DFT results

a single Co adatom on Ta(110) with Au in a quarter of its top layer by r2SCAN+rVV10 (remark: not checked against measurements; the added element's arrangement is assumed) => hopping diffusion barrier in the easiest direction 0.846 eV, barrier for exchange with a surface atom 0.933 eV